Calculated properties

## NiSc7Br12 (nickel scandium bromide) [R-3]
DFT (r2SCAN) results
density: 4.15 g/cc
energy above the convex hull of competing phases: -4 meV per atom
E_coh: 4.14 eV per atom

## nickel chromate [Cmcm]
DFT (r2SCAN) results
rigidity modulus: 57 GPa
modulus of elasticity in tension: 140 GPa